Computed values

C16H38Cl2CuN6O8 (space group No. 2) by HSE06 hybrid DFT => theoretical minimum vertical gap between the valence and conduction bands 4.16 eV